Relaxed structures from a DFT study of the reaction Si-H* + Al2Me6 → Si-Al2Me5* + CH4 (ligand exchange on a hydrogen-ended surface) on Si(100)-(2×1), with one H on each dimer atom

They can include metastable forms, forms that only their symmetry keeps from distorting, and reference structures, such as a clean host or a free molecule. Many lattices were held, and may come from another functional. Learned potentials proposed many of the starting structures, and made any amorphous part.

A slab (2 Al, 6 C, 42 H and 56 Si atoms), relaxed in r2SCAN+rVV10 with the first 32 atoms held:
106
Lattice="10.8715 0 0 0 10.8715 0 0 0 30" pbc="T T F"
H 0.806 0.806 6.006
H 6.239 0.804 6
H 1.912 1.912 6.006
H 7.35 1.914 6
H 3.524 3.524 6.006
H 8.957 3.522 6
H 4.63 4.63 6.006
H 10.068 4.632 6
H 0.804 6.239 6
H 6.242 6.242 6.006
H 7.348 7.348 6.006
H 1.914 7.35 6
H 3.522 8.957 6
H 8.959 8.959 6.006
H 4.632 10.068 6
H 10.066 10.066 6.006
Si 0 0 6.928
Si 5.436 0 6.928
Si 2.718 2.718 6.928
Si 8.154 2.718 6.928
Si 0 5.436 6.928
Si 5.436 5.436 6.928
Si 2.718 8.154 6.928
Si 8.154 8.154 6.928
Si 4.077 1.359 8.287
Si 9.513 1.359 8.287
Si 1.359 4.077 8.287
Si 6.795 4.077 8.287
Si 4.077 6.795 8.287
Si 9.513 6.795 8.287
Si 1.359 9.513 8.287
Si 6.795 9.513 8.287
Si 8.129 0.023 9.642
Si 5.459 2.693 9.642
Si 10.851 2.741 9.642
Si 8.178 5.413 9.641
Si 2.695 5.457 9.643
Si 0.023 8.13 9.643
Si 5.414 8.178 9.642
Si 2.744 10.848 9.641
Si 1.366 1.36 10.913
Si 4.077 4.074 10.917
Si 6.797 6.797 10.914
Si 9.509 9.511 10.914
Si 6.792 1.357 11.084
Si 9.514 4.077 11.079
Si 1.361 6.795 11.082
Si 4.08 9.514 11.083
Si 0.002 0.001 12.216
Si 2.721 2.715 12.238
Si 5.437 5.437 12.223
Si 8.153 8.152 12.236
Si 5.434 0 12.493
Si 8.152 2.719 12.476
Si 0.001 5.435 12.479
Si 2.722 8.154 12.48
Si 9.593 1.286 13.704
Si 4.001 1.435 13.741
Si 1.436 4.003 13.722
Si 6.719 4.156 13.713
Si 4.158 6.717 13.718
Si 9.438 6.866 13.722
Si 6.869 9.432 13.734
Si 1.279 9.588 13.707
Si 2.187 0.509 14.932
Si 0.496 2.217 14.936
Si 4.932 3.239 14.939
Si 3.224 4.935 14.94
Si 7.653 5.933 14.942
Si 5.949 7.63 14.943
Si 10.373 8.655 14.933
Si 8.683 10.361 14.914
H 2.512 0.115 16.333
H 0.116 2.584 16.332
H 5.329 2.895 16.333
H 2.849 5.317 16.333
H 8.024 5.549 16.336
H 5.568 7.975 16.343
H 10.749 8.294 16.331
H 8.349 10.757 16.31
H 6.096 0.255 16.729
H 4.518 0.724 17.129
H 8.028 2.095 17.338
H 5.003 9.928 17.424
C 5.336 0.095 17.509
H 7.914 8.824 17.8
C 8.101 1.779 18.385
H 3.577 3.058 18.497
H 9.167 1.618 18.587
Al 7.033 0.176 18.775
C 7.718 9.214 18.805
H 5.263 3.336 18.913
H 7.788 2.636 18.992
H 2.307 10.625 19.138
C 4.359 2.8 19.222
H 7.011 8.522 19.279
Al 4.61 0.864 19.351
H 8.661 9.138 19.358
H 3.453 9.477 19.823
C 3.151 10.53 19.831
H 4.044 3.231 20.18
C 6.177 0.423 20.715
H 2.757 10.743 20.832
H 7.233 0.633 20.946
H 5.945 10.325 21.163
H 5.678 1.194 21.322

A slab (2 Al, 6 C, 42 H and 56 Si atoms), relaxed in r2SCAN+rVV10 with the first 32 atoms held:
106
Lattice="10.8715 0 0 0 10.8715 0 0 0 30" pbc="T T F"
H 0.806 0.806 6.006
H 6.239 0.804 6
H 1.912 1.912 6.006
H 7.35 1.914 6
H 3.524 3.524 6.006
H 8.957 3.522 6
H 4.63 4.63 6.006
H 10.068 4.632 6
H 0.804 6.239 6
H 6.242 6.242 6.006
H 7.348 7.348 6.006
H 1.914 7.35 6
H 3.522 8.957 6
H 8.959 8.959 6.006
H 4.632 10.068 6
H 10.066 10.066 6.006
Si 0 0 6.928
Si 5.436 0 6.928
Si 2.718 2.718 6.928
Si 8.154 2.718 6.928
Si 0 5.436 6.928
Si 5.436 5.436 6.928
Si 2.718 8.154 6.928
Si 8.154 8.154 6.928
Si 4.077 1.359 8.287
Si 9.513 1.359 8.287
Si 1.359 4.077 8.287
Si 6.795 4.077 8.287
Si 4.077 6.795 8.287
Si 9.513 6.795 8.287
Si 1.359 9.513 8.287
Si 6.795 9.513 8.287
Si 8.129 0.027 9.643
Si 5.46 2.695 9.643
Si 10.848 2.742 9.641
Si 8.179 5.408 9.642
Si 2.695 5.459 9.643
Si 0.021 8.134 9.642
Si 5.414 8.177 9.64
Si 2.74 10.851 9.644
Si 1.355 1.362 10.916
Si 4.076 4.076 10.916
Si 6.797 6.793 10.909
Si 9.511 9.518 10.916
Si 6.798 1.365 11.088
Si 9.51 4.068 11.086
Si 1.356 6.796 11.078
Si 4.085 9.517 11.079
Si 10.862 0.012 12.234
Si 2.713 2.72 12.232
Si 5.441 5.434 12.225
Si 8.152 8.154 12.22
Si 5.445 0.002 12.487
Si 8.157 2.713 12.503
Si 10.866 5.434 12.476
Si 2.719 8.16 12.467
Si 4.002 1.439 13.721
Si 1.427 4.004 13.722
Si 6.722 4.163 13.732
Si 4.15 6.725 13.701
Si 9.434 6.873 13.707
Si 6.896 9.444 13.72
Si 1.288 9.596 13.701
Si 9.576 1.261 13.757
Si 2.211 0.506 14.934
Si 0.507 2.209 14.941
Si 4.911 3.247 14.925
Si 3.217 4.947 14.923
Si 7.641 5.968 14.934
Si 5.933 7.66 14.913
Si 10.368 8.669 14.898
Si 8.65 10.356 15.019
H 2.583 0.12 16.331
H 0.151 2.584 16.343
H 5.242 2.89 16.335
H 2.866 5.324 16.324
H 8.02 5.629 16.332
H 5.54 8.027 16.31
H 10.786 8.282 16.281
H 8.07 2.992 16.679
H 10.721 5.403 16.736
H 6.073 0.874 16.867
Al 8.222 10.248 17.431
H 10.357 0.054 17.735
C 7.914 3.189 17.747
H 5.98 10.187 17.683
C 6.381 0.337 17.767
H 6.999 3.785 17.828
C 0.181 5.539 17.767
H 0.915 6.343 17.809
H 7.696 7.728 17.763
H 8.739 3.833 18.071
H 0.634 4.614 18.125
C 8.269 8.495 18.295
H 10.193 5.795 18.387
H 9.294 8.121 18.381
C 9.679 0.477 18.494
H 5.771 0.728 18.598
H 10.078 1.5 18.57
Al 7.846 1.539 18.778
H 7.859 8.558 19.311
H 9.897 10.834 19.433
C 7.558 1.43 20.706
H 6.641 1.944 21.015
H 7.479 0.394 21.056
H 8.378 1.893 21.267

A slab (2 Al, 6 C, 42 H and 56 Si atoms), relaxed in r2SCAN+rVV10 with the first 32 atoms held:
106
Lattice="10.8715 0 0 0 10.8715 0 0 0 30" pbc="T T F"
H 0.806 0.806 6.005
H 6.239 0.804 6
H 1.912 1.912 6.005
H 7.35 1.914 6
H 3.524 3.524 6.005
H 8.957 3.522 6
H 4.63 4.63 6.005
H 10.068 4.632 6
H 0.804 6.239 6
H 6.242 6.242 6.005
H 7.348 7.348 6.005
H 1.914 7.35 6
H 3.522 8.957 6
H 8.959 8.959 6.005
H 4.632 10.068 6
H 10.066 10.066 6.005
Si 0 0 6.928
Si 5.436 0 6.928
Si 2.718 2.718 6.928
Si 8.154 2.718 6.928
Si 0 5.436 6.928
Si 5.436 5.436 6.928
Si 2.718 8.154 6.928
Si 8.154 8.154 6.928
Si 4.077 1.359 8.287
Si 9.513 1.359 8.287
Si 1.359 4.077 8.287
Si 6.795 4.077 8.287
Si 4.077 6.795 8.287
Si 9.513 6.795 8.287
Si 1.359 9.513 8.287
Si 6.795 9.513 8.287
Si 8.129 0.023 9.642
Si 5.458 2.694 9.642
Si 10.849 2.741 9.641
Si 8.178 5.413 9.642
Si 2.695 5.457 9.643
Si 0.022 8.13 9.642
Si 5.413 8.178 9.641
Si 2.743 10.848 9.642
Si 1.362 1.361 10.913
Si 4.076 4.074 10.917
Si 6.796 6.798 10.914
Si 9.509 9.511 10.914
Si 6.792 1.358 11.084
Si 9.513 4.076 11.08
Si 1.36 6.794 11.081
Si 4.079 9.513 11.083
Si 0 0.001 12.221
Si 2.716 2.716 12.237
Si 5.438 5.436 12.223
Si 8.151 8.155 12.235
Si 5.435 -0.001 12.49
Si 8.152 2.718 12.479
Si 0.001 5.435 12.481
Si 2.722 8.153 12.479
Si 9.592 1.284 13.712
Si 3.998 1.434 13.733
Si 1.435 4.003 13.726
Si 6.719 4.155 13.714
Si 4.156 6.715 13.716
Si 9.435 6.867 13.72
Si 6.87 9.435 13.735
Si 1.281 9.588 13.709
Si 2.191 0.508 14.932
Si 0.497 2.216 14.942
Si 4.929 3.235 14.932
Si 3.226 4.934 14.942
Si 7.65 5.935 14.942
Si 5.945 7.635 14.941
Si 10.373 8.653 14.932
Si 8.68 10.36 14.927
H 2.526 0.108 16.332
H 0.117 2.582 16.338
H 5.325 2.868 16.317
H 2.855 5.317 16.336
H 8.027 5.556 16.335
H 5.558 7.991 16.338
H 10.75 8.288 16.329
H 8.345 10.743 16.328
H 6.249 0.474 16.833
H 4.567 0.386 17.023
H 7.992 2.579 17.132
C 5.495 0.196 17.584
H 2.84 2.541 17.637
H 5.559 9.985 17.725
H 6.886 3.536 18.11
C 7.621 2.724 18.155
H 4.107 3.514 18.376
C 3.419 2.681 18.558
H 8.47 3.097 18.742
H 8.602 10.016 18.673
Al 6.898 1.068 18.916
H 2.664 9.942 19.047
Al 4.311 1.033 19.134
H 2.705 3.02 19.319
C 8.045 10.467 19.502
C 3.303 10.38 19.823
H 7.474 9.662 19.978
H 3.951 9.577 20.191
H 8.793 10.805 20.229
C 5.732 1.514 20.643
H 2.637 10.66 20.647
H 6.58 2.186 20.844
H 4.894 2.133 20.998
H 5.821 0.67 21.331

A slab (2 Al, 6 C, 42 H and 56 Si atoms), relaxed in r2SCAN+rVV10 with the first 32 atoms held:
106
Lattice="10.8715 0 0 0 10.8715 0 0 0 30" pbc="T T F"
H 0.806 0.806 6.005
H 6.239 0.804 6
H 1.912 1.912 6.005
H 7.35 1.914 6
H 3.524 3.524 6.005
H 8.957 3.522 6
H 4.63 4.63 6.005
H 10.068 4.632 6
H 0.804 6.239 6
H 6.242 6.242 6.005
H 7.348 7.348 6.005
H 1.914 7.35 6
H 3.522 8.957 6
H 8.959 8.959 6.005
H 4.632 10.068 6
H 10.066 10.066 6.005
Si 0 0 6.928
Si 5.436 0 6.928
Si 2.718 2.718 6.928
Si 8.154 2.718 6.928
Si 0 5.436 6.928
Si 5.436 5.436 6.928
Si 2.718 8.154 6.928
Si 8.154 8.154 6.928
Si 4.077 1.359 8.287
Si 9.513 1.359 8.287
Si 1.359 4.077 8.287
Si 6.795 4.077 8.287
Si 4.077 6.795 8.287
Si 9.513 6.795 8.287
Si 1.359 9.513 8.287
Si 6.795 9.513 8.287
Si 8.13 0.024 9.642
Si 5.46 2.694 9.643
Si 10.847 2.741 9.641
Si 8.176 5.412 9.642
Si 2.696 5.458 9.642
Si 0.023 8.131 9.643
Si 5.413 8.177 9.641
Si 2.742 10.848 9.642
Si 1.358 1.359 10.912
Si 4.078 4.076 10.917
Si 6.795 6.794 10.915
Si 9.511 9.513 10.915
Si 6.795 1.359 11.085
Si 9.508 4.073 11.081
Si 1.361 6.795 11.081
Si 4.08 9.514 11.081
Si 0 0.001 12.228
Si 2.716 2.715 12.227
Si 5.439 5.435 12.232
Si 8.151 8.155 12.229
Si 5.438 0 12.486
Si 8.152 2.716 12.491
Si 10.869 5.432 12.474
Si 2.723 8.155 12.479
Si 9.592 1.281 13.728
Si 3.996 1.432 13.721
Si 1.431 4 13.714
Si 6.716 4.153 13.732
Si 4.157 6.722 13.721
Si 9.436 6.866 13.71
Si 6.87 9.432 13.728
Si 1.287 9.589 13.714
Si 2.212 0.502 14.941
Si 0.514 2.209 14.939
Si 4.904 3.236 14.928
Si 3.212 4.94 14.93
Si 7.65 5.947 14.939
Si 10.378 8.646 14.926
Si 8.679 10.343 14.928
Si 5.942 7.645 14.951
H 2.582 0.121 16.335
H 0.149 2.589 16.335
H 5.24 2.868 16.33
H 2.837 5.31 16.327
H 8.052 5.58 16.328
H 5.566 8.017 16.345
H 10.749 8.274 16.323
H 8.329 10.683 16.337
H 5.931 0.248 16.667
H 7.39 2.9 16.839
H 8.687 1.835 17.384
C 5.67 0.334 17.728
C 8.026 2.659 17.695
H 4.747 0.921 17.778
H 8.758 3.476 17.786
H 5.292 4.582 18.103
H 5.425 10.193 18.072
H 6.534 5.811 18.334
Al 7.111 1.101 18.817
C 6.021 4.974 18.821
H 9.104 10.344 18.847
Al 7.278 3.612 19.445
C 8.522 0.002 19.611
H 5.45 5.402 19.654
H 5.035 2.319 20.06
H 9.235 0.588 20.202
H 9.47 4.757 20.152
H 8.115 10.104 20.277
C 6.066 2.13 20.367
C 8.783 4.04 20.619
H 6.087 1.117 20.798
H 9.38 3.163 20.891
H 6.259 2.738 21.263
H 8.45 4.501 21.556

A slab (2 Al, 6 C, 42 H and 56 Si atoms), relaxed in r2SCAN+rVV10 with the first 32 atoms held:
106
Lattice="10.8715 0 0 0 10.8715 0 0 0 30" pbc="T T F"
H 0.806 0.806 6.005
H 6.239 0.804 6
H 1.912 1.912 6.005
H 7.35 1.914 6
H 3.524 3.524 6.005
H 8.957 3.522 6
H 4.63 4.63 6.005
H 10.068 4.632 6
H 0.804 6.239 6
H 6.242 6.242 6.005
H 7.348 7.348 6.005
H 1.914 7.35 6
H 3.522 8.957 6
H 8.959 8.959 6.005
H 4.632 10.068 6
H 10.066 10.066 6.005
Si 0 0 6.928
Si 5.436 0 6.928
Si 2.718 2.718 6.928
Si 8.154 2.718 6.928
Si 0 5.436 6.928
Si 5.436 5.436 6.928
Si 2.718 8.154 6.928
Si 8.154 8.154 6.928
Si 4.077 1.359 8.287
Si 9.513 1.359 8.287
Si 1.359 4.077 8.287
Si 6.795 4.077 8.287
Si 4.077 6.795 8.287
Si 9.513 6.795 8.287
Si 1.359 9.513 8.287
Si 6.795 9.513 8.287
Si 8.129 0.024 9.642
Si 5.458 2.695 9.643
Si 10.848 2.741 9.642
Si 8.177 5.412 9.641
Si 2.696 5.457 9.643
Si 0.023 8.13 9.642
Si 5.413 8.177 9.642
Si 2.742 10.849 9.641
Si 1.361 1.36 10.914
Si 4.077 4.075 10.918
Si 6.794 6.794 10.914
Si 9.51 9.512 10.913
Si 6.794 1.36 11.084
Si 9.51 4.075 11.081
Si 1.36 6.794 11.081
Si 4.077 9.514 11.082
Si 0 0.001 12.223
Si 2.719 2.715 12.235
Si 5.439 5.434 12.23
Si 8.152 8.153 12.227
Si 5.434 0.002 12.485
Si 8.151 2.719 12.486
Si -0.001 5.433 12.478
Si 2.72 8.154 12.479
Si 9.592 1.285 13.717
Si 3.999 1.434 13.734
Si 1.432 3.999 13.721
Si 6.718 4.155 13.73
Si 4.155 6.719 13.718
Si 9.434 6.868 13.715
Si 6.866 9.433 13.72
Si 1.283 9.591 13.713
Si 2.203 0.503 14.942
Si 0.506 2.21 14.941
Si 4.922 3.234 14.942
Si 3.22 4.934 14.934
Si 7.649 5.946 14.941
Si 5.942 7.644 14.941
Si 10.37 8.655 14.928
Si 8.67 10.355 14.916
H 2.559 0.113 16.336
H 0.128 2.583 16.336
H 5.287 2.878 16.343
H 2.846 5.312 16.33
H 8.035 5.583 16.335
H 5.564 8.018 16.336
H 10.74 8.288 16.328
H 8.302 10.724 16.313
H 5.742 10.848 16.687
H 8.143 2.447 16.755
C 5.483 0.217 17.726
H 4.556 0.8 17.687
C 7.918 2.664 17.807
H 7.368 3.612 17.814
H 5.241 10.142 18.223
H 8.877 2.853 18.303
H 8.691 10.746 18.436
Al 6.895 1.214 18.644
H 7.727 9.659 19.433
C 8.229 10.63 19.429
H 5.625 2.758 19.683
H 9.127 10.531 20.058
C 5.899 1.953 20.381
H 5.001 1.35 20.54
H 9.238 2.845 20.854
Al 7.577 0.877 21.114
H 6.07 2.527 21.304
C 8.972 2.139 21.649
H 6.067 9.791 21.843
H 9.897 1.63 21.945
C 6.829 10.412 22.325
H 8.661 2.739 22.512
H 7.6 9.733 22.707
H 6.359 0.001 23.201

A slab (2 Al, 6 C, 42 H and 56 Si atoms), relaxed in r2SCAN+rVV10 with the first 32 atoms held:
106
Lattice="10.8715 0 0 0 10.8715 0 0 0 30" pbc="T T F"
H 0.806 0.806 6.006
H 6.239 0.804 6
H 1.912 1.912 6.006
H 7.35 1.914 6
H 3.524 3.524 6.006
H 8.957 3.522 6
H 4.63 4.63 6.006
H 10.068 4.632 6
H 0.804 6.239 6
H 6.242 6.242 6.006
H 7.348 7.348 6.006
H 1.914 7.35 6
H 3.522 8.957 6
H 8.959 8.959 6.006
H 4.632 10.068 6
H 10.066 10.066 6.006
Si 0 0 6.928
Si 5.436 0 6.928
Si 2.718 2.718 6.928
Si 8.154 2.718 6.928
Si 0 5.436 6.928
Si 5.436 5.436 6.928
Si 2.718 8.154 6.928
Si 8.154 8.154 6.928
Si 4.077 1.359 8.287
Si 9.513 1.359 8.287
Si 1.359 4.077 8.287
Si 6.795 4.077 8.287
Si 4.077 6.795 8.287
Si 9.513 6.795 8.287
Si 1.359 9.513 8.287
Si 6.795 9.513 8.287
Si 8.13 0.023 9.642
Si 5.459 2.694 9.641
Si 10.849 2.741 9.643
Si 8.177 5.414 9.643
Si 2.694 5.458 9.642
Si 0.023 8.13 9.642
Si 5.414 8.177 9.643
Si 2.743 10.848 9.643
Si 1.362 1.359 10.915
Si 4.076 4.074 10.914
Si 6.796 6.797 10.919
Si 9.511 9.51 10.914
Si 6.793 1.359 11.082
Si 9.512 4.077 11.083
Si 1.359 6.795 11.081
Si 4.079 9.513 11.084
Si 2.719 2.717 12.233
Si 5.434 5.434 12.225
Si 8.156 8.155 12.237
Si 0 10.869 12.223
Si 5.437 0 12.488
Si 8.15 2.718 12.48
Si 0 5.437 12.482
Si 2.719 8.152 12.481
Si 9.591 1.282 13.711
Si 4.002 1.436 13.729
Si 1.437 4.004 13.721
Si 6.716 4.155 13.717
Si 4.152 6.715 13.717
Si 9.437 6.869 13.728
Si 6.874 9.438 13.732
Si 1.28 9.586 13.715
Si 2.193 0.514 14.925
Si 0.499 2.218 14.933
Si 4.928 3.232 14.939
Si 3.224 4.933 14.944
Si 7.647 5.937 14.943
Si 5.943 7.638 14.93
Si 10.374 8.655 14.945
Si 8.679 10.362 14.936
H 2.535 0.136 16.326
H 0.122 2.583 16.33
H 5.312 2.867 16.334
H 2.846 5.305 16.338
H 8.019 5.553 16.335
H 5.547 8.013 16.312
H 10.754 8.289 16.341
H 8.337 10.758 16.335
H 4.661 10.453 16.836
H 2.849 8.393 16.878
H 6.33 10.47 17.127
H 7.944 8.263 17.645
C 5.377 10.654 17.647
H 5.337 0.855 17.858
H 3.794 7.318 17.898
C 3.116 8.178 17.92
H 6.685 7.237 18.322
H 2.193 7.842 18.411
C 7.359 8.068 18.554
H 2.196 0.828 18.681
Al 3.872 9.74 18.832
Al 6.441 9.674 19.202
H 8.072 7.703 19.304
H 8.179 0.678 19.428
C 2.765 0.343 19.482
H 3.362 1.122 19.969
C 7.416 0.245 20.086
H 2.031 10.867 20.218
H 6.762 1.065 20.402
C 4.921 9.099 20.574
H 4.047 8.436 20.66
H 5.722 8.427 20.919
H 7.942 10.764 20.981
H 4.811 9.878 21.333

A slab (2 Al, 5 C, 38 H and 56 Si atoms), relaxed in r2SCAN+rVV10 with the first 32 atoms held:
101
Lattice="10.8715 0 0 0 10.8715 0 0 0 30" pbc="T T F"
H 0.806 0.806 6.005
H 6.239 0.804 6
H 1.912 1.912 6.005
H 7.35 1.914 6
H 3.524 3.524 6.005
H 8.957 3.522 6
H 4.63 4.63 6.005
H 10.068 4.632 6
H 0.804 6.239 6
H 6.242 6.242 6.005
H 7.348 7.348 6.005
H 1.914 7.35 6
H 3.522 8.957 6
H 8.959 8.959 6.005
H 4.632 10.068 6
H 10.066 10.066 6.005
Si 0 0 6.928
Si 5.436 0 6.928
Si 2.718 2.718 6.928
Si 8.154 2.718 6.928
Si 0 5.436 6.928
Si 5.436 5.436 6.928
Si 2.718 8.154 6.928
Si 8.154 8.154 6.928
Si 4.077 1.359 8.287
Si 9.513 1.359 8.287
Si 1.359 4.077 8.287
Si 6.795 4.077 8.287
Si 4.077 6.795 8.287
Si 9.513 6.795 8.287
Si 1.359 9.513 8.287
Si 6.795 9.513 8.287
Si 8.131 0.023 9.642
Si 5.463 2.692 9.64
Si 10.849 2.741 9.643
Si 8.177 5.409 9.641
Si 2.695 5.459 9.642
Si 0.022 8.133 9.641
Si 5.412 8.177 9.643
Si 2.741 10.848 9.643
Si 1.358 1.357 10.916
Si 4.08 4.074 10.909
Si 6.796 6.792 10.911
Si 9.512 9.513 10.916
Si 6.796 1.358 11.084
Si 9.511 4.075 11.085
Si 1.359 6.798 11.079
Si 4.076 9.514 11.085
Si 10.864 0.006 12.234
Si 2.726 2.714 12.223
Si 5.435 5.435 12.224
Si 8.152 8.151 12.224
Si 8.157 2.711 12.491
Si 10.869 5.442 12.477
Si 2.711 8.158 12.483
Si 5.443 10.866 12.485
Si 9.577 1.265 13.741
Si 4.003 1.43 13.721
Si 1.44 4.005 13.7
Si 6.717 4.152 13.719
Si 4.154 6.722 13.713
Si 9.436 6.88 13.722
Si 6.897 9.443 13.718
Si 1.269 9.592 13.723
Si 2.209 0.506 14.934
Si 0.519 2.216 14.915
Si 4.916 3.235 14.928
Si 3.218 4.937 14.927
Si 7.645 5.944 14.93
Si 5.948 7.65 14.921
Si 10.338 8.684 14.944
Si 8.625 10.391 15.026
H 2.57 0.138 16.335
H 0.207 2.622 16.316
H 5.272 2.876 16.335
H 2.84 5.307 16.324
H 8.016 5.569 16.33
H 5.574 8 16.324
H 10.753 8.268 16.319
H 5.184 0.146 16.573
H 7.38 2.327 16.955
H 9.134 2.429 17.025
Al 7.677 0.126 17.221
C 5.745 10.846 17.499
C 8.254 2.12 17.593
H 5.443 9.86 17.867
H 5.388 0.716 18.224
H 9.704 9.504 18.234
H 0.524 0.919 18.308
H 8.004 9.068 18.333
H 8.095 2.865 18.389
C 8.739 9.833 18.628
C 0.06 1.259 19.241
Al 9.001 0.995 19.252
H 0.328 2.314 19.364
H 8.761 9.686 19.719
H 0.546 0.714 20.059
H 6.814 1.065 20.627
C 7.863 1.325 20.805
H 7.881 2.378 21.11
H 8.191 0.746 21.676

A slab (2 Al, 5 C, 38 H and 56 Si atoms), relaxed in r2SCAN+rVV10 with the first 32 atoms held:
101
Lattice="10.8715 0 0 0 10.8715 0 0 0 30" pbc="T T F"
H 0.806 0.806 6.005
H 6.239 0.804 6
H 1.912 1.912 6.005
H 7.35 1.914 6
H 3.524 3.524 6.005
H 8.957 3.522 6
H 4.63 4.63 6.005
H 10.068 4.632 6
H 0.804 6.239 6
H 6.242 6.242 6.005
H 7.348 7.348 6.005
H 1.914 7.35 6
H 3.522 8.957 6
H 8.959 8.959 6.005
H 4.632 10.068 6
H 10.066 10.066 6.005
Si 0 0 6.928
Si 5.436 0 6.928
Si 2.718 2.718 6.928
Si 8.154 2.718 6.928
Si 0 5.436 6.928
Si 5.436 5.436 6.928
Si 2.718 8.154 6.928
Si 8.154 8.154 6.928
Si 4.077 1.359 8.287
Si 9.513 1.359 8.287
Si 1.359 4.077 8.287
Si 6.795 4.077 8.287
Si 4.077 6.795 8.287
Si 9.513 6.795 8.287
Si 1.359 9.513 8.287
Si 6.795 9.513 8.287
Si 8.131 0.023 9.642
Si 5.463 2.692 9.64
Si 10.849 2.741 9.643
Si 8.177 5.409 9.641
Si 2.695 5.459 9.641
Si 0.022 8.133 9.641
Si 5.412 8.177 9.643
Si 2.741 10.848 9.643
Si 1.357 1.357 10.916
Si 4.081 4.075 10.908
Si 6.796 6.792 10.911
Si 9.511 9.513 10.917
Si 6.797 1.358 11.084
Si 9.511 4.074 11.085
Si 1.359 6.799 11.078
Si 4.077 9.514 11.085
Si 10.863 0.006 12.235
Si 2.727 2.714 12.22
Si 5.434 5.436 12.224
Si 8.152 8.15 12.225
Si 8.157 2.709 12.491
Si 10.87 5.442 12.475
Si 2.712 8.158 12.484
Si 5.444 10.866 12.486
Si 9.575 1.263 13.744
Si 4.003 1.431 13.719
Si 1.441 4.004 13.696
Si 6.717 4.152 13.716
Si 4.153 6.72 13.715
Si 9.437 6.878 13.72
Si 6.898 9.442 13.72
Si 1.27 9.593 13.723
Si 2.208 0.509 14.933
Si 0.518 2.219 14.912
Si 4.918 3.234 14.928
Si 3.217 4.934 14.929
Si 7.646 5.942 14.928
Si 5.949 7.648 14.921
Si 10.341 8.682 14.942
Si 8.625 10.387 15.031
H 2.574 0.142 16.333
H 0.205 2.64 16.308
H 5.283 2.875 16.332
H 2.835 5.298 16.326
H 8.016 5.561 16.325
H 5.577 7.997 16.325
H 10.762 8.261 16.314
H 5.187 0.195 16.608
H 7.475 2.259 16.892
Al 7.681 0.102 17.234
H 9.172 2.492 17.182
C 5.75 10.851 17.524
C 8.266 2.089 17.641
H 5.437 9.855 17.854
H 0.548 0.629 17.967
H 9.67 9.382 18.236
H 5.407 0.696 18.28
H 7.953 9.037 18.315
H 7.945 2.77 18.442
C 8.722 9.764 18.62
C 0.232 1.038 18.933
H 0.599 2.069 18.976
Al 9.175 0.913 19.18
H 0.772 0.48 19.708
H 8.717 9.623 19.712
H 7.18 1.166 20.797
C 8.263 1.327 20.856
H 8.411 2.373 21.149
H 8.632 0.717 21.688

A slab (2 Al, 5 C, 38 H and 56 Si atoms), relaxed in r2SCAN+rVV10 with the first 32 atoms held:
101
Lattice="10.8715 0 0 0 10.8715 0 0 0 30" pbc="T T F"
H 0.806 0.806 6.005
H 6.239 0.804 6
H 1.912 1.912 6.005
H 7.35 1.914 6
H 3.524 3.524 6.005
H 8.957 3.522 6
H 4.63 4.63 6.005
H 10.068 4.632 6
H 0.804 6.239 6
H 6.242 6.242 6.005
H 7.348 7.348 6.005
H 1.914 7.35 6
H 3.522 8.957 6
H 8.959 8.959 6.005
H 4.632 10.068 6
H 10.066 10.066 6.005
Si 0 0 6.928
Si 5.436 0 6.928
Si 2.718 2.718 6.928
Si 8.154 2.718 6.928
Si 0 5.436 6.928
Si 5.436 5.436 6.928
Si 2.718 8.154 6.928
Si 8.154 8.154 6.928
Si 4.077 1.359 8.287
Si 9.513 1.359 8.287
Si 1.359 4.077 8.287
Si 6.795 4.077 8.287
Si 4.077 6.795 8.287
Si 9.513 6.795 8.287
Si 1.359 9.513 8.287
Si 6.795 9.513 8.287
Si 8.13 0.023 9.642
Si 5.465 2.689 9.642
Si 10.846 2.741 9.639
Si 8.177 5.409 9.647
Si 2.694 5.46 9.635
Si 0.019 8.134 9.641
Si 5.414 8.179 9.639
Si 2.744 10.848 9.647
Si 1.351 1.359 10.913
Si 4.078 4.077 10.898
Si 6.796 6.801 10.912
Si 9.508 9.515 10.919
Si 6.801 1.352 11.091
Si 9.505 4.058 11.088
Si 1.358 6.797 11.072
Si 4.095 9.519 11.088
Si 10.858 0.01 12.235
Si 2.717 2.723 12.207
Si 5.434 5.435 12.21
Si 8.144 8.165 12.237
Si 8.157 2.69 12.512
Si 10.867 5.431 12.461
Si 2.723 8.158 12.463
Si 5.461 10.867 12.511
Si 4 1.449 13.701
Si 1.429 4.003 13.693
Si 6.706 4.152 13.705
Si 4.151 6.722 13.695
Si 9.425 6.856 13.694
Si 1.296 9.604 13.693
Si 9.586 1.241 13.784
Si 6.907 9.433 13.782
Si 2.218 0.519 14.918
Si 0.524 2.218 14.93
Si 4.896 3.257 14.916
Si 3.202 4.95 14.909
Si 7.641 5.93 14.921
Si 5.938 7.622 14.932
Si 10.403 8.623 14.889
Si 8.679 10.337 15.106
H 5.126 0.143 15.938
H 8.122 2.983 15.996
H 0.003 8.162 16.226
H 2.608 0.145 16.303
H 0.212 2.625 16.329
H 5.239 2.915 16.323
H 2.825 5.328 16.304
H 8.015 5.542 16.308
H 5.538 7.932 16.334
C 5.536 0.124 16.952
C 8.05 2.566 17.005
Al 7.395 0.722 17.065
H 5.43 9.97 17.318
H 9.048 2.644 17.45
H 4.885 0.762 17.562
H 7.384 3.23 17.57
H 0.955 9.988 17.562
H 9.227 7.157 17.681
Al 9.237 9.764 17.699
H 7.581 7.779 17.807
H 0.226 0.69 17.871
C 8.618 7.953 18.113
C 0.141 10.492 18.087
C 7.901 10.852 18.977
H 7.559 0.991 19.249
H 8.648 7.829 19.204
H 0.336 10.37 19.162
H 7.13 10.147 19.294
H 8.765 10.734 19.646
